* a-InGaZnO₄ (cooling rate 270 K/ps), In atom (with a share of the trapped electrons; neighbours O at 2.09, 2.22, 2.25 and 2.26 Å; nearest metal In at 2.68 Å; 2.05 Å from the defect) at an O vacancy (charge 0; the missing O was bonded to 3 In and 1 Ga; nearest metals In at 1.5 Å, In at 2.1 Å, In at 2.4 Å, Ga at 2.8 Å and In at 3.7 Å): LAK ΔSCF on r²SCAN geometries (remark: not checked against measurements; a learned potential made the glass) core-electron binding energy shift ΔCEBE of In 3d from the In mean in the defect-free film -0.08 eV